one N atom replacing one O atom in amorphous In-Ga-Zn oxide (In:Ga:Zn atomic ratio 3:2:1), at an O site originally bonded to In at 2.08 Å, In at 2.13 Å, In at 2.27 Å | HSE06 (relaxed in HSE06) (remark: a learned potential made the glass; not checked against measurements, and a related check on crystals missed; the RPA puts such levels lower in energy; one site in one model) | transition level below conduction band (+1/-1) 0.78 eV